First-principles data

Al2MoO6 in Pbcn by r²SCAN+U => cell volume per atom 9.4 Å³/atom
SnNbTi2(001) in Cmcm by r²SCAN => surface energy per unit area 1.86 J m⁻²
alpha-MnMoO4-type CrVO4 in C2/m by r²SCAN+U => formation energy -2.35 eV per atom
Bi3InS6 in P21/m by r²SCAN => total magnetic moment per atom 0.00 Bohr magnetons per atom
NbAg3Te2Se2 in Cmm2 by DD-RSH-CAM with spin-orbit coupling => calculated Eg^dir − Eg (DD-RSH-CAM) 0.58 eV
ordered In0.75Ga1.25O3 in Ia-3d by r²SCAN => formation energy -1.96 eV per atom
Mg5O6H2 in R-3m by r²SCAN+rVV10 => bulk modulus 111 GPa
Au2Hf in Immm by r²SCAN (remark: the magnetic order is undecided) => site magnetic moment (max.) 0.10 Bohr magnetons, magnetization 0.04 T, Fermi-level spin polarization magnitude 23 %
Ir3NiSb8 in P2/m by r²SCAN => formation energy -0.34 eV per atom
Y3C in C2/m by r²SCAN+D4 => cell volume per atom 25.8 Å³/atom
Ga2BaAs2(121) in P2_1/c by r²SCAN (remark: on (121), C next to Ga, H to As and Ga) => r2SCAN E_act for CH4_ads dissociation 1.72 eV, r2SCAN CH4(g) dissociative chemisorption barrier 1.562 eV, CH4 dissociation TS energy (r2SCAN) 1.56 eV
CoZrSc2(110) in Pnma, spin polarisation off by PBEsol => surface energy per unit area 1.67 J m⁻²